With HSE, we obtain for monoclinic CoV₁₀(100) surface in C2/m (10.4 Å film) a DOS within ~0.2 eV of E_F of 0.732 states/eV per atom.